Simulation summary

Task: estimate the r²SCAN result for monoclinic Ca4CoGa8Ni3 (Cm).
Answer: average distance from the Ca site to its first coordination shell 3.230 Å

Task: estimate the HSE result for monoclinic Ca5N2SSe (Cm).
Answer: average distance from the Ca site to its first coordination shell 2.483 Å

Task: estimate the r²SCAN result for monoclinic Ca2GaTe4 (P2_1/m) (remark: doubtful: the result may have an error that comes from the set-up or the analysis).
Answer: average distance from the Ca site to its first coordination shell 3.451 Å

Task: estimate the HSE result for triclinic AsCa2P2Sb3 (P1) (on the lattice of Ba2Sb3AsP2) (remark: doubtful: the result may have an error that comes from the set-up or the analysis).
Answer: average distance from the Ca site to its first coordination shell 3.690 Å